Computed values

formula & symmetry & system & method & largest single-site spin moment (m$_{max}$) [Bohr magnetons] \\
\hline
Ca$_{2}$MnSnSe$_{4}$ & P2/m, No. 10 & neutral point defect $\mathrm{V_{Ca}}$ (site 2 of 2), periodic cell with 32 atoms & DFT (LDA) & 4.255 \\